At the MACE-MPA-0 (machine-learned potential) level, Co2 Cu3 (No. 166) (remark: without LO-TO splitting) shows a highest Γ-point phonon frequency of 235 cm-1.
According to LDA, a two-dimensional (2D) nanosheet of Bi2 Te3 (remark: without LO-TO splitting) has a highest Γ-point phonon frequency of 153 cm-1.
According to PBEsol, B1 Ga1 P2 (No. 156) (under biaxial strain of +2% in the (0001) plane, other dimensions fixed) (remark: without LO-TO splitting) has a highest Γ-point phonon frequency of 695 cm-1.
According to optB88-vdW, NiAs-type PtSn (P63/mmc) (-2% uniaxial strain along [11-20]) (remark: without LO-TO splitting) has a highest Γ-point phonon frequency of 170 cm-1.